PET-MAD-S 1.6 (machine-learned potential) gives ZnCaSr₄ [P4/mmm, No. 123] (-2.4% equibiaxial strain in (001)) a strain energy per atom of 4.370 meV/atom and an average in-plane stress (σxx + σyy)/2 (tensile > 0) of -0.675 GPa.
r²SCAN+D3(BJ) predicts that GeTiSe₃ [R-3, No. 148] (at 3 GPa) has a unit cell dimension a of 6.283 angstrom, a c lattice constant of 18.57 angstrom, a theoretical density of 5.609 g/cm³, an average nearest-neighbour interatomic distance of 2.406 angstrom, a shortest bond length from Ti to its first coordination sphere of 2.593 angstrom and a maximum first-shell bond length around titanium of 2.598 angstrom.
GGA-PBEsol predicts that Zn2Co2CuO5 [Amm2] has a net magnetic moment μ of 0.4 μ_B/atom.
r²SCAN predicts that Zr6CN4O [C2] has an atomic volume of 12 Å3/atom.
PET-OMAD-S (machine-learned potential) predicts that V5Pd [P4/mmm] has a ΔHf of -0.1 eV atom⁻¹.
HSE06+D3 gives C₃H₅N₉ [P-1, No. 2] (+1% equibiaxial strain in (001)) a unit cell dimension a of 4.937 angstrom, a b-axis length of 5.939 angstrom, a c lattice constant of 11.99 angstrom, a theoretical density of 1.641 g/cm³, an average nearest-neighbour interatomic distance of 1.186 angstrom and a shortest bond length from N to its first coordination sphere of 1.017 angstrom.
SCAN gives ZrSiC₂ [P6₃mc, No. 186] an electron effective mass of 0.25 mₑ.
HSE12 gives V₂ScB₆ [P6/mmm, No. 191] a N(E) within ~0.4 eV of EF of 0.194 states/eV per atom, a polycrystalline shear modulus in the Voigt-Reuss-Hill approximation of 270.7 GPa, a VRH-averaged elastic modulus E of 611.1 GPa, a c11 of 699.8 GPa, a c12 of 85.30 GPa and a c13 of 110.3 GPa.